First-principles data

Within HSE06, a Sc dopant on a vanadium site (Sc_V) in alpha-vanadium(V) oxide (1 in every 8 substituted) is found to have an energy of substitution of 1.54 eV.

The (110) face of InZnLaMg (space group F-43m) (5.1 Å thick layer) was studied in r²SCAN, where its calculated electronic band gap equals 0.00 eV.

Within r²SCAN, a Sc dopant on a Lu site (Sc_Lu) in Lu2C3N6 (space group R-3c) (1 in every 8 substituted) is found to have a lattice constant a of 6.229 Å, a lattice constant c of 29.40 Å, an average distance from the impurity site to the 6 nearest atoms of 2.224 Å and a lattice volume change on a per-atom basis of -1.450 %.

Within PET-OMat-S (machine-learned potential), an Al dopant on a Sn site (Al_Sn) (4-fold site) in Sn2Ir2Mg (space group P2/c) (1 in every 12 substituted) is found to have an energy of substitution of -0.58 eV.

Within PBEsol, the (001) face of Ag2Ca3Ba2 (space group C2/m) (8.8 Å thick layer) is found to have an E_surf of 0.51 J/m^2.

Ge substituting for Ga (next to 12 Ga) in AgGa7 (space group Fm-3m) (1 in 28) was studied in LDA (remark: doubtful), where its mean density of states in a window of roughly ±0.4 eV centred on E_F equals 0.426 states/eV per atom.

Within HSE12s, Mn3Ta2Ge (space group P63/mmc) is found to have a mean density of states in a window of roughly ±0.4 eV centred on E_F of 0.681 states/eV per atom, a near-E_F spin polarization of 24.22 % and a maximum atom-resolved spin moment of 3.837 μ_B.

An Al dopant on a Mg site (Al_Mg) in Zr4Mg3 (space group P63/m) (1 in every 12 substituted) was studied in r²SCAN, where its mean density of states in a window of roughly ±0.4 eV centred on E_F equals 0.773 states/eV per atom.

Within HSEsol+SOC, Zn4RhIrCa2 (space group Amm2) is found to have a mean density of states in a window of roughly ±0.4 eV centred on E_F of 0.355 states/eV per atom.

Se substituting for S (next to 2 Cd and 2 Mg) in MgCd3S4 (space group P-4m2) (1 in 16) was studied in MS0, where its calculated maximum bandgap in the neighbourhood of the Fermi energy equals 2.022 eV and its calculated HOMO-LUMO energy gap ΔE_HL equals 2.022 eV.

Within LDA, a Pd dopant on an In site (Pd_In) in zinc-blende indium antimonide (1 in every 16 substituted) (remark: doubtful: it includes the strain energy of another functional's geometry) is found to have an energy of substitution of 0.56 eV.

Within HSE06, Bi2GeO5 (space group Cm) is found to have a calculated maximum bandgap in the neighbourhood of the Fermi energy of 3.020 eV and a calculated HOMO-LUMO energy gap ΔE_HL of 3.020 eV. Measurements on Bi2GeO5 (orthorhombic, Cmc21) find an optical gap of 3.35 eV (powder, nanostructure, from absorption edge near 370 nm, nanosheet microflowers, UV-vis diffuse reflectance).

Within PBEsol, Cs2I3Br (space group Cm) is found to have a formation energy per atom of -1.33 eV/atom.

Within r²SCAN+SOC, Ru substituting for Rh (next to 4 Ir and 8 Rh) in IrRh6Zn (space group P4/mmm) (1 in 24) is found to have a mean density of states in a window of roughly ±0.4 eV centred on E_F of 1.004 states/eV per atom.

Ga3In3PSb5 (space group Cm) was studied in vdW-DF3-opt1, where its calculated HOMO-LUMO energy gap ΔE_HL equals 0.043 eV.

A neutral Ir monovacancy (V_Ir) in AlIrSc2 (space group Fm-3m) (32-atom simulation cell, with respect to the elemental phases) was studied in r²SCAN, where its defect formation energy equals 3.09 eV.